First-principles data

Calculations on PdPt₄Te₈ (No. 166) with r2SCAN+rVV10 yield an average QTAIM atomic volume of Pd of 19.0 Å³, an average QTAIM atomic volume of Pt of 20.5 Å³ and an average QTAIM atomic volume of Te of 29.7 Å³.

With DFT (r2SCAN), we obtain for Ti₅B₂As (No. 140) an average QTAIM atomic volume of Ti of 11.1 Å³, an average QTAIM atomic volume of B of 14.0 Å³ and an average QTAIM atomic volume of As of 23.9 Å³.

With r2SCAN+rVV10, we obtain for Pb₃SI₃Br (No. 11) an average QTAIM atomic volume of Pb of 26.8 Å³, an average QTAIM atomic volume of S of 26.7 Å³, an average QTAIM atomic volume of I of 45.0 Å³ and an average QTAIM atomic volume of Br of 36.3 Å³.

With r2SCAN+rVV10, we obtain for CaThCl₆ (No. 148) an average QTAIM atomic volume of Ca of 13.2 Å³, an average QTAIM atomic volume of Th of 20.1 Å³ and an average QTAIM atomic volume of Cl of 33.3 Å³.

Calculations on Mg₂Zr₂CuAgAu₂ (No. 115) with DFT (r2SCAN) yield an average QTAIM atomic volume of Mg of 5.8 Å³, an average QTAIM atomic volume of Zr of 14.8 Å³, an average QTAIM atomic volume of Cu of 20.6 Å³, an average QTAIM atomic volume of Ag of 23.7 Å³ and an average QTAIM atomic volume of Au of 29.7 Å³.

Calculations on Ba2CaCeGd2Cu2Ti2O14 (P4mm) with r2SCAN+U yield an average QTAIM atomic volume of Ba of 21.6 Å³, an average QTAIM atomic volume of Ca of 11.8 Å³, an average QTAIM atomic volume of Ce of 15.1 Å³, an average QTAIM atomic volume of Gd of 14.4 Å³, an average QTAIM atomic volume of Cu of 10.0 Å³ and an average QTAIM atomic volume of Ti of 6.6 Å³.

With DFT (r2SCAN), we obtain for Sr₂PdPt₄Sn₃ (No. 115) an average QTAIM atomic volume of Sr of 18.6 Å³, an average QTAIM atomic volume of Pd of 20.2 Å³, an average QTAIM atomic volume of Pt of 25.8 Å³ and an average QTAIM atomic volume of Sn of 20.5 Å³.

Calculations on ordered Hf₂Sn₀.₅Ge₀.₅ (No. 124) with DFT (r2SCAN) yield an average QTAIM atomic volume of Hf of 19.0 Å³, an average QTAIM atomic volume of Sn of 25.6 Å³ and an average QTAIM atomic volume of Ge of 22.1 Å³.

With DFT (r2SCAN), we obtain for Ti₂Au₃Al (No. 10) an average QTAIM atomic volume of Ti of 10.7 Å³, an average QTAIM atomic volume of Au of 23.8 Å³ and an average QTAIM atomic volume of Al of 7.3 Å³.

Calculations on La₅MgIn₃ (No. 193) with DFT (r2SCAN) yield an average QTAIM atomic volume of La of 28.2 Å³, an average QTAIM atomic volume of Mg of 23.8 Å³ and an average QTAIM atomic volume of In of 41.2 Å³.

Calculations on Pt₂AgIn₄ (No. 166) with DFT (r2SCAN) yield an average QTAIM atomic volume of Pt of 24.9 Å³, an average QTAIM atomic volume of Ag of 22.6 Å³ and an average QTAIM atomic volume of In of 20.5 Å³.

With DFT (r2SCAN), we obtain for BaIn₂Ge₂ (No. 139) an average QTAIM atomic volume of Ba of 28.7 Å³, an average QTAIM atomic volume of In of 26.0 Å³ and an average QTAIM atomic volume of Ge of 27.5 Å³.

Calculations on Ta4SeS (P4mm) with r2SCAN+rVV10 yield an average QTAIM atomic volume of Ta of 16.1 Å³, an average QTAIM atomic volume of Se of 22.5 Å³ and an average QTAIM atomic volume of S of 20.1 Å³.

Calculations on Na₂BaPtH₈ (No. 164) with DFT (r2SCAN) yield an average QTAIM atomic volume of Na of 8.9 Å³, an average QTAIM atomic volume of Ba of 29.4 Å³, an average QTAIM atomic volume of Pt of 20.0 Å³ and an average QTAIM atomic volume of H of 11.2 Å³.

With DFT (r2SCAN), we obtain for Sc3Rh (Pnma) an average QTAIM atomic volume of Sc of 16.1 Å³ and an average QTAIM atomic volume of Rh of 37.2 Å³.

With DFT (r2SCAN), we obtain for K₃NO₄ (No. 62) an average QTAIM atomic volume of K of 19.0 Å³, an average QTAIM atomic volume of N of 4.1 Å³ and an average QTAIM atomic volume of O of 15.0 Å³.

With r2SCAN+U, we obtain for AgCuF₃ (No. 14) an average QTAIM atomic volume of Ag of 17.8 Å³, an average QTAIM atomic volume of Cu of 9.0 Å³ and an average QTAIM atomic volume of F of 12.1 Å³.

Calculations on ordered Sn₀.₅Si₃.₅N₅ (No. 7) with DFT (r2SCAN) yield an average QTAIM atomic volume of Sn of 25.7 Å³, an average QTAIM atomic volume of Si of 3.2 Å³ and an average QTAIM atomic volume of N of 16.6 Å³.

With r2SCAN+rVV10, we obtain for C₂H₆BaN₄O₅ (No. 14) an average QTAIM atomic volume of Ba of 24.0 Å³, an average QTAIM atomic volume of C of 5.7 Å³, an average QTAIM atomic volume of O of 17.0 Å³, an average QTAIM atomic volume of N of 13.3 Å³ and an average QTAIM atomic volume of H of 1.9 Å³.

With DFT (r2SCAN), we obtain for Au7Al3 (P63mc) an average QTAIM atomic volume of Au of 22.5 Å³ and an average QTAIM atomic volume of Al of 6.5 Å³.

Calculations on CaBi₂ (No. 141) with r2SCAN+rVV10 yield an average QTAIM atomic volume of Ca of 15.3 Å³ and an average QTAIM atomic volume of Bi of 38.2 Å³.

With DFT (r2SCAN), we obtain for Ca₂Rh₃Ga₅ (No. 72) an average QTAIM atomic volume of Ca of 13.4 Å³, an average QTAIM atomic volume of Rh of 21.9 Å³ and an average QTAIM atomic volume of Ga of 17.5 Å³.

With DFT (r2SCAN), we obtain for CaAcAl₃O₇ (No. 35) an average QTAIM atomic volume of Ca of 12.6 Å³, an average QTAIM atomic volume of Al of 3.5 Å³, an average QTAIM atomic volume of Ac of 21.5 Å³ and an average QTAIM atomic volume of O of 16.7 Å³.

Calculations on Sr₂TaMoO₆ (No. 87) with r2SCAN+U yield an average QTAIM atomic volume of Sr of 16.2 Å³, an average QTAIM atomic volume of Ta of 8.8 Å³, an average QTAIM atomic volume of Mo of 11.8 Å³ and an average QTAIM atomic volume of O of 13.1 Å³.

With r2SCAN+rVV10, we obtain for cubic perovskite CsSrCl₃ an average QTAIM atomic volume of Cs of 43.5 Å³, an average QTAIM atomic volume of Sr of 17.7 Å³ and an average QTAIM atomic volume of Cl of 38.2 Å³.

Calculations on Ba₃InP (No. 12) with r2SCAN+rVV10 yield an average QTAIM atomic volume of Ba of 34.7 Å³, an average QTAIM atomic volume of In of 60.1 Å³ and an average QTAIM atomic volume of P of 42.2 Å³.

With DFT (r2SCAN), we obtain for V₂RuN (No. 194) an average QTAIM atomic volume of V of 8.7 Å³, an average QTAIM atomic volume of Ru of 17.8 Å³ and an average QTAIM atomic volume of N of 9.2 Å³.

Calculations on Sr₂Zn₄Ge₃Bi (No. 115) with DFT (r2SCAN) yield an average QTAIM atomic volume of Sr of 19.8 Å³, an average QTAIM atomic volume of Zn of 17.7 Å³, an average QTAIM atomic volume of Ge of 26.5 Å³ and an average QTAIM atomic volume of Bi of 30.4 Å³.

With DFT (r2SCAN), we obtain for CsGaBP2O8(OH) (P21/c) an average QTAIM atomic volume of Cs of 34.8 Å³, an average QTAIM atomic volume of Ga of 6.7 Å³, an average QTAIM atomic volume of H of 3.1 Å³, an average QTAIM atomic volume of B of 1.1 Å³, an average QTAIM atomic volume of P of 2.8 Å³ and an average QTAIM atomic volume of O of 15.2 Å³.

With DFT (r2SCAN), we obtain for Mg3Pd2Pt (P-3m1) an average QTAIM atomic volume of Mg of 5.3 Å³, an average QTAIM atomic volume of Pd of 24.3 Å³ and an average QTAIM atomic volume of Pt of 28.8 Å³.

With r2SCAN+rVV10, we obtain for Cs₂RbP₂ (No. 15) an average QTAIM atomic volume of Cs of 39.4 Å³, an average QTAIM atomic volume of Rb of 30.6 Å³ and an average QTAIM atomic volume of P of 37.9 Å³.

With DFT (r2SCAN), we obtain for InGa3O6 (P-1) an average QTAIM atomic volume of In of 11.3 Å³, an average QTAIM atomic volume of Ga of 8.2 Å³ and an average QTAIM atomic volume of O of 13.0 Å³.